- RbPaVO4 (Imma): r2SCAN+U E<sub>hull</sub> 217 meV atom⁻¹, theoretical density 6.19 g/cc, formation energy per atom including spin-orbit coupling -2.865 eV/atom
- ScZrPTe (R3m): DFT (r2SCAN) lightness (L*) 68, a* 1, b* (CIELAB color) 0.00, colour coordinate C* (CIELAB) 1
- SrPdGa (Pnma): DFT (r2SCAN) bare conduction-electron plasma energy E<sub>p</sub> 3.62 eV, lowest unscreened intraband plasma energy over electric-field directions 3.13 eV, ħω of the lowest plasmon 11.99 eV, plasmonic figure of merit −ε′/ε″ at 633 nm 0.31, percentage of solar radiation absorbed by an opaque slab 40 %, VLT (10 nm film) 34 %
- C<sub>6</sub>H<sub>5</sub>NS<sub>4</sub> (P2<sub>1</sub>/c): r2SCAN+rVV10 nitrogen electric field gradient (V<sub>zz</sub>) -7.74 ×10²¹ V/m², N quadrupolar asymmetry parameter η<sub>Q</sub> 0.10, magnitude of C<sub>Q</sub>(N) 3.83 MHz, max. NQR freq. (N) 2.97 MHz